Task: estimate the HSE06 result for a neutral N-site vacancy (next to 1 Al and 3 Ga) in Al3 As1 Ga1 N3 (space group #156) (supercell size: 32 atoms, reference: pure elements) (remark: doubtful: it includes the strain energy of another functional's geometry).
Answer: formation energy 3.75 eV